First-principles data

We ran r2SCAN+D3(BJ) on ZrSn2S2Se4 (P3m1, #156) and found that its formation energy is -0.89 eV per atom. When In2TeS4 (I4/m) is calculated with r2SCAN, the formation energy is -0.52 eV per atom. When CaMg2PAs (P3m1) is calculated with PBEsol, the formation energy is -0.95 eV per atom. We ran vdW-DF-cx on Ti3RuPt2Fe3Al3 (Imm2, #44) (remark: doubtful: it includes the strain energy of another functional's geometry) and found that its formation energy is -0.74 eV per atom. We ran PBEsol on K2Tl2SeS3 (Fmm2, #42) and found that its formation energy is -0.64 eV per atom. When K2SrGeCl6 (R3, #146) is calculated with r2SCAN, the formation energy is -1.99 eV per atom. We ran PBEsol on Ti6PdPt (Pm-3, #200) and found that its formation energy is -0.53 eV per atom. When TlInCl2F4 (C2/m, #12) is calculated with PET-MAD-S 1.6 (machine-learned potential), the formation energy is -1.94 eV per atom. We ran r2SCAN on TiMoSe4 (P-6m2) (remark: doubtful: it includes the strain energy of another functional's geometry) and found that its formation energy is -0.94 eV per atom. We ran PBEsol on HfSi4C5 (Cm, #8) and found that its formation energy is 0.52 eV per atom. We ran SevenNet-l3i5 (machine-learned potential) on YAuInAl4 (P4/mmm, #123) and found that its formation energy is -0.32 eV per atom. We ran r2SCAN on HfScTa2Ga2 (Imma, #74) and found that its formation energy is -0.41 eV per atom. When MoSi2-type Au2Al (I4/mmm) is calculated with SevenNet-0 (machine-learned potential), the formation energy is -0.32 eV per atom. In experiments on Au2Al (γ), the formation enthalpy is -104.7 kJ/mol. When SrCdOSe (P63mc, #186) is calculated with r2SCAN+rVV10, the formation energy is -1.88 eV per atom. We ran r2SCAN on ZrTiV2Si2 (P4mm) and found that its formation energy is -0.75 eV per atom. When ZrNb2N (P4/nmm, #129) is calculated with PBEsol, the formation energy is -0.92 eV per atom. When RuPt2AgAl2 (P-4m2, #115) is calculated with r2SCAN, the formation energy is -0.24 eV per atom. We ran r2SCAN on LaHf2Cd3In6 (C2/m) and found that its formation energy is -0.27 eV per atom. When GeNb3C3Sn (Pmm2) is calculated with r2SCAN+rVV10, the formation energy is 0.17 eV per atom. We ran r2SCAN+D3(BJ)-ATM on LaYLuF3Br6 (Cm, #8) and found that its formation energy is -3.03 eV per atom. We ran LAK on Ta3TiW4 (P4/mmm, #123) and found that its formation energy is 0.00 eV per atom. When Te4As3PCl4 (P3m1, #156) is calculated with PET-MAD-S 1.6+D3(BJ) (machine-learned potential), the formation energy is -0.36 eV per atom. We ran r2SCAN+D3(BJ) on VNb5N6 (P-62m, #189) and found that its formation energy is -1.35 eV per atom. We ran vdW-DF-cx on HfZrPt2Se4Te4 (Cm, #8) (remark: doubtful: it includes the strain energy of another functional's geometry) and found that its formation energy is -0.71 eV per atom.